First-principles data

ZrScRu7 (Cm, #8) by r2SCAN => density 9.826 g/cm³, mean distance to the nearest neighbour 2.567 Å, lattice constant a 5.066 Å, lattice constant b 8.785 Å, lattice constant c 6.612 Å, β of the conventional cell 104.3 °
Nb4B2PtSe (P-6m2, #187) by MS-PBEl (remark: doubtful: it includes the strain energy of another functional's geometry) => energy of formation -0.6 eV/atom
CaF2 (Fm-3m), +0.5% uniaxial strain along [111] by HSE06 => computed band gap 9.3 eV; vs observed: unstrained CaF2 (Fm-3m): band gap = 11.6 eV (band edge from absorption shoulder above the 11.2 eV exciton peak, VUV optical spectroscopy)
MgZrPdAg (F-43m) by PBEsol => energy of formation -0.4 eV/atom
aluminum monoxide (Imm2, #44) by LAK => mean electron mass 0.73 m_e
Rb2K2CdBi2 (R-3m), -1% biaxial strain in the (10-10) plane by r2SCAN => lattice constant c 29.80 Å, density 3.798 g/cm³, mean distance to the nearest neighbour 3.266 Å, shortest distance from Cd to its first shell of neighbours 2.734 Å, longest distance from Cd to its first shell of neighbours 2.734 Å, strain normal to the (10-10) plane 0.550 %
LaSnO2Br (I4mm, #107) by r2SCAN => hole mass (harmonic mean over directions) 1.519 m_e, shear modulus (Hill average) 24.72 GPa, Young's modulus (Hill average) 58.18 GPa, elastic constant C11 109.3 GPa, elastic constant C12 51.06 GPa
WRu3 (Pm-3m, #221) by HSE06 => volume 14 Å³/atom
CsAuZnSe2 (Cmme, #67) by PBEsol => energy of formation -0.7 eV/atom
Rb2NbCl6 (Fm-3m, #225), on the lattice of Rb2NbBr6 by r2SCAN => density of states within about 0.2 eV of the Fermi level 1.433 states/eV per atom, shear modulus (Hill average) 3.02 GPa, Young's modulus (Hill average) 7.13 GPa, elastic constant C11 7.51 GPa, elastic constant C12 1.80 GPa, elastic constant C44 3.14 GPa
TiO2 (P63/mmc) by rSCAN (remark: doubtful) => hole mass (harmonic mean over directions) 1.483 m_e; vs observed: TiO2 (anatase, I41/amd): hole mass = 0.8 m_e (298 K)
carbon dioxide (P4_2/mnm, #136) by HSE06+D3 => computed band gap 8.3 eV
Mg3RuPd2InGa2 (Amm2, #38) by PBEsol => volume 17 Å³/atom
Tl4CdHgTe4 (P2/m, #10) by PBEsol (remark: without LO-TO splitting) => top optical phonon 213 cm-1
C12H4Cl4S4 (P2_1/c, #14) by HSE06+D3(BJ) => computed smallest direct gap 3.185 eV
Zr8V (I4/mmm, #139), -3% biaxial strain in the (001) plane by PET-OMat-S (machine-learned potential) => volume 22 Å³/atom